Simulation summary

With DD-PBE0 on HSE06 geometries, we obtain for the C–Hf complex (CN–HfAl) in AlN (aluminum nitride) (charge +1, spin 1/2, about C3v symmetry, nucleus: Al with 3 N at 1.87 to 1.89 Å and 1 C at 1.97 Å, 1.97 Å from the atom with the most spin, mean of 3 alike) (remark: the isotropic part lacks core polarization) an isotropic ²⁷Al hyperfine coupling a of -23.4 MHz and an axial ²⁷Al hyperfine coupling b (A∥ = a + 2b) of 1.85 MHz.